Simulation summary

PBEsol ΔSCF on r²SCAN+rVV10 geometries predicts that a Cl atom (in Cl5Si2; bonded to Si, and to Cu of the surface) of reacted Si2Cl6 (split into Cl5Si2 (on Cu) and Cl (on Cu)) on clean Cu(111) surface (θ = 1.14 nm⁻²) (remark: not checked against measurements; other products may be lower) has a chemical shift of the chlorine 2p3/2 binding energy relative to chlorine bonded to silicon in Si₂Cl₆ vapour, corrected by adding the work function of the adsorbate-free surface of -1.91 eV.